- monoclinic BiSb3Te6 (space group Cm), biaxial ε∥ = +2.4%, (100) plane: PBE+D3(BJ) distance from Bi to its farthest first-shell neighbor 3.220 Å, ε⊥ (normal to the (100) plane) -2.599 %
- orthorhombic BiZn (space group Pbca), biaxial ε∥ = +1.6%, (001) plane: PBEsol distance from Bi to its farthest first-shell neighbor 3.023 Å, ε⊥ (normal to the (001) plane) -1.490 %
- β-BiI, biaxial ε∥ = +1.2%, (100) plane: r2SCAN+D3(BJ) distance from Bi to its farthest first-shell neighbor 3.129 Å, ε⊥ (normal to the (100) plane) -1.032 %
- monoclinic Bi2Ge2Te5 (space group Cm), uniaxial [100] strain of +0.75%: r2SCAN distance from Bi to its farthest first-shell neighbor 3.448 Å